N-doped 4H-SiC (P6₃mc, 3.0×10²¹ cm⁻³, 6.25% of C sites substituted), neutral dopants periodically arranged on quasi-cubic sites (4 Si neighbors, symmetry 3m), undoped lattice constants from r2SCAN, SOC omitted by HSE06 on r2SCAN geometries (remark: this method missed its lab check; another form is close in energy, and other methods may prefer it) -> c-axis electron conductivity mass of the pristine host under equivalent rigid-band n-type doping 1.37 m₀, rigid-band optical mass m*_opt perpendicular to c of the undoped crystal at matched electron density 0.377 m₀